| Formula | Symmetry | System | Functional | Remark | Result | experiment |
|---|---|---|---|---|---|---|
| Zr5TaC4 | P3m1 | at 4.5 GPa | PET-OMAD-S (machine-learned potential) | - | cell volume per atom 14.7 A^3/atom | - |
| ordered Sn0.5Ge0.5Se2 | P-3m1 | - | DFT-LDA | doubtful: it relaxed to a cell whose proportions differ from the given one's by over 8% | lowest optical phonon frequency at Γ (imaginary shown as negative) 38.55 cm⁻¹ | - |
| fcc Ag | - | - | DFT (PBE) | - | elastic stiffness coefficient c44 46.67 GPa | C44 = 46 GPa (single crystal, 300 K) |
| ordered In0.25Ga0.75P0.75As0.25 | Cm | - | DFT (PBE) | - | formation energy from the elements -0.35 eV/atom | - |
| FeO2Sr | P4/mmm | - | r2SCAN+rVV10 | - | net spin moment 0.90 μ_B/atom | - |
| H2MnO2 | - | sheet | PBE+D2 | - | net spin moment 1.00 μ_B/atom | - |
| ordered Hg0.4Zn0.6Se0.2Te0.8 | Imm2 | +3% biaxial (001) strain at constant perpendicular cell length | DFT (PBE) | - | mean in-plane stress (negative in compression) 2.381 GPa | - |
| Ba3ZrSn2O9 | P4/mmm | +1% uniaxial strain along [001] | DFT (PBEsol) | - | mean lateral strain ε_lat -0.222 % | - |
| cubic O3W | - | - | DFT (PBEsol) | - | lowest optical phonon frequency at Γ (imaginary shown as negative) -270.8 cm⁻¹ | - |
| HfO6SnZn2 | R3 | (0001) plane strained biaxially by -2% | HSE06@PBE | - | calculated lowest direct bandgap 4.681 eV | - |
| perovskite CaMnO3 | Pnma | FM spin arrangement | r2SCAN meta-GGA | - | cell volume per atom 10.4 A^3/atom | - |
| HgS2Se2SiZn | P-4 | (110) plane strained biaxially by +3% | MACE-MPA-0 (machine-learned potential) | - | total energy per atom referenced to zero strain 9.032 meV/atom; mean in-plane stress (negative in compression) 1.855 GPa | - |